Computed values

Within rev-vdW-DF2, 1T-SiTe₂ is found to have a density of states within about 0.4 eV of the Fermi level of 0.498 states/eV per atom.